When Gd2V2O7 (space group P-1) is calculated with r2SCAN+U, the volume per atom is 13.0 Å³/atom.
We ran r2SCAN on La7HoAg8O16 (1-12) (space group P-1, No. 2) and found that its surface energy per unit area is 0.58 J m⁻².
When Ni3PdSn4 (011) (space group P2_1/m, No. 11) (non-spin-polarized) is calculated with r2SCAN, the surface energy per unit area is 1.23 J m⁻².
We ran r2SCAN on the (30-31) surface of HfTi2 (space group P6/mmm) and found that its work function is 3.27 eV.